{"formula": "Rh(Me-amd)(CO)2 adsorbed on Rh(111) precovered with 5.7 NH per nm²", "case": "1.57 nm² cell, Me-amd: N,N'-dimethylacetamidinate", "xc": "rev-vdW-DF2", "internal C-O bond length of the adsorbate [Å]": 1.19}